crystal, system, theory, remark, quadrupole coupling C_Q of ¹⁷O [MHz], field-gradient asymmetry η
InGaZnO₄ in a low-density amorphous state at 5.53 g/cm³, "O atom (bonded to 2 Ga and 2 Zn at 1.84 to 2.47 Å), quenched, defect-free, sample ID 3", DFT (r2SCAN), such values missed their lab check; a learned potential made the glass, -4.14, 0.87